* GeSi2 [C2/m], neutral Ge-on-Si antisite (next to 2 Ge and 2 Si), under -3% of biaxial strain in the (001) plane ({311} on the underlying cubic axes), 36-atom cell, Ge-rich: DFT (PBEsol) formation energy 0.13 eV
* calcite-type MnCO3, Vac_C⁰, 40-atom cell, from the pure elements: r2SCAN+rVV10 (remark: doubtful: it includes the strain energy of another functional's geometry) formation energy 5.13 eV
* NbMo3S8 [Pmm2], neutral S vacancy (site 3 of 4), 24-atom cell, from the pure elements: DFT (PBE) (remark: doubtful: it includes the strain energy of another functional's geometry) formation energy 2.28 eV
* In2AlP2Sb [I4mm], neutral H interstitial, 30-atom cell, from the pure elements: DFT (PBE) formation energy -0.19 eV
* hexagonal TaNbC2 [P-6m2], B_i⁰, 48-atom cell, from the pure elements: PET-OMat-S (machine-learned potential) formation energy 2.25 eV
* 1T-TiTe2 [P-3m1], neutral H interstitial, 27-atom cell, Te-rich: r2SCAN+D3(BJ) formation energy 0.78 eV
* trigonal CdZnS2 [P3m1], Vac_Cd⁰ (site 4 of 4), 48-atom cell, from the pure elements: PET-OMat-S (machine-learned potential) formation energy 3.30 eV
* hexagonal TiNbB4 [P6/mmm], Vac_Nb⁰, 24-atom cell, from the pure elements: DFT (PBEsol) formation energy 3.53 eV
* C15 TaV2, Va_Ta⁰, 24-atom cell, Ta-rich: PET-OMat-S (machine-learned potential) formation energy 5.17 eV
* trigonal Cd2HgS2Se [P3m1], Vac_Se⁰, under +1.6% of biaxial strain in the (0001) plane (on the ordered crystal's own axes), 24-atom cell, from the pure elements: DFT (r2SCAN) (remark: doubtful: it includes the strain energy of another functional's geometry) formation energy 1.86 eV
* monoclinic MoTe2 [P21/m], He_i⁰, 24-atom cell, from the pure elements: r2SCAN+D3(BJ) formation energy 0.68 eV
* triclinic SnGe3 [P1], Vac_Sn⁰ (next to 1 Ge and 3 Sn), 24-atom cell, Sn-rich: DFT (r2SCAN) formation energy 1.10 eV
* trigonal AlWCN [P3m1], Vac_N⁰, 36-atom cell, from the pure elements: DFT (PBE) formation energy 3.20 eV
* rhombohedral Zr3CN [R3c], Vac_Zr⁰, 30-atom cell, from the pure elements: DFT-LDA (remark: doubtful: it includes the strain energy of another functional's geometry) formation energy 4.92 eV
* monoclinic PbSb2O3S3 [Cm], Vac_O⁰ (site 1 of 2), 27-atom cell, from the pure elements: DFT (r2SCAN) formation energy 2.91 eV
* rhombohedral GaAlP2 [R3m], Al_Ga⁰, 28-atom cell, from the pure elements: BLYP (remark: doubtful: it includes the strain energy of another functional's geometry) formation energy -0.90 eV
* W2GeSi3 [P2/m], neutral Si-on-Ge antisite, 24-atom cell, from the pure elements: DFT (PBEsol) formation energy -0.69 eV
* P4S3Se3 [Cm], neutral S vacancy (3-fold site), 30-atom cell, from the pure elements: vdW-DF-C09 (remark: doubtful: it includes the strain energy of another functional's geometry) formation energy 2.16 eV
* Si2GeO6 [C2], neutral O vacancy (site 2 of 3), 36-atom cell, from the pure elements: revPBE (remark: doubtful: it includes the strain energy of another functional's geometry) formation energy 4.88 eV
* zinc-blende InAs [F-43m], neutral In-on-As antisite, 32-atom cell, In-rich: PET-OMat-S (machine-learned potential) formation energy 1.42 eV
* monoclinic InGaAs2 [Pm], As_i⁰, 32-atom cell, from the pure elements: DFT (PBE) (remark: doubtful: it includes the strain energy of another functional's geometry) formation energy 2.69 eV
* Ga2PAs [Pm], neutral Cu interstitial, 24-atom cell, from the pure elements: DFT (PBEsol) formation energy 1.84 eV
* hexagonal InGaO3 [P63/mmc], neutral Ga vacancy, 30-atom cell, from the pure elements: SevenNet-l3i5 (machine-learned potential) formation energy 8.88 eV
* CaMg14Nb [P-6m2], neutral Ca interstitial, 48-atom cell, from the pure elements: DFT (PBEsol) formation energy 1.21 eV